Computed values

With DFT-HSE06, we obtain for Pr<sub>2</sub>OSe<sub>2</sub> (P2<sub>1</sub>/c) (remark: 4f levels left out) a calculated minimum direct band gap of 2.95 eV. Calculations on PtGeSe<sub>3</sub> (C2/m) with r2SCAN+SOC yield a valence-band spin splitting of 0.00 meV, a linear spin-splitting coefficient for holes of 0.00 eV Å, a conduction-band spin splitting of 0.00 meV and a conduction-band spin-splitting coefficient α of 0.00 eV Å. Calculations on Y4BiAsTe2 (P2/m) with r2SCAN+rVV10 yield a centroid of the occupied As 4s PDOS (E<sub>F</sub> = 0) of -11.41 eV, an As 4p orbital occupancy per atom of 4.0, a centroid of the occupied As 4p PDOS (E<sub>F</sub> = 0) of -3.37 eV, a Te 5s orbital occupancy per atom of 1.6, a centroid of the occupied Te 5s PDOS (E<sub>F</sub> = 0) of -12.60 eV and a Te 5p orbital occupancy per atom of 4.6. Calculations on La<sub>2</sub>NiSi<sub>3</sub> (P6/mmm) with DFT-r2SCAN yield a mean Bader effective charge Q<sub>B</sub> of La of 1.48 e, a mean Bader effective charge Q<sub>B</sub> of Ni of -0.77 e and a mean Bader effective charge Q<sub>B</sub> of Si of -0.73 e. With r2SCAN+rVV10, we obtain for C<sub>15</sub>H<sub>12</sub>Cl<sub>2</sub>O<sub>2</sub> (P-1) a VB1–VB2 splitting of 0.14 eV. With DFT-r2SCAN, we obtain for Ag4TeF10 (I4/m) a N(E<sub>F</sub>) with SOC of 0.35 per eV per atom. With DFT-r2SCAN, we obtain for Sc2PtSi2 (Immm) a distance between nearest silicon atoms of 2.39 Å, a nearest-neighbour Pt–Si distance of 2.42 Å and a nearest-neighbour Sc–Si distance of 2.84 Å. With r2SCAN+rVV10, we obtain for BaCaZn (P4/nmm) a reflection dip wavelength λ<sub>dip</sub> of 410 nm and a reflectance R(λ<sub>dip</sub>) of 40 %.